We ran r²SCAN+rVV10 on the etch step (*O)3SiF + COF2(g) → (*O)2SiF2 + *OCOF (COF2 breaking the Si-O back bond) on a-SiO2 surface at a coverage of 4.1 F nm⁻² (reacting Si: initial d(Si-F) = 1.56 Å, d(Si-O) = 1.61, 1.62, 1.64 Å, 1.64 Å bond broken, 1.45 nm² supercell) (remark: one patch of a glass that a learned potential made; one site of one small amorphous model; the surface is metastable, as it has a lower form; charges from the smooth valence density) and found that its transition-state Bader charge summed over all atoms of the incoming gas is -0.29 e and its Σq_Bader (gas-derived atoms, products adsorbed) is -0.29 e.
We ran r²SCAN+rVV10 on the reaction NH3(g) → NH2* + H* (dissociative adsorption; NH2 goes to the In atom and H to the P atom) at two bonded surface atoms (bare In and bare P) on bare InP (110) surface (A_cell = 1.47 nm²) (remark: charges from the smooth valence density) and found that its q_Bader of the atoms that came from the gas, with the products adsorbed is -0.95 e.